Simulation summary

- Ta3V3IrAu (R3): r²SCAN theoretical band gap 0.0 eV
- Hg2IBr3 (Pmc21): HSE theoretical band gap 3.1 eV
- lithium beryllium phosphate (Pc): HSE theoretical band gap 8.4 eV
- BBO (P2_1/c): r²SCAN theoretical band gap 6.1 eV [measured: BaB2O4 (β, R3c): band gap 6.43 eV (single crystal, 298 K, direct)]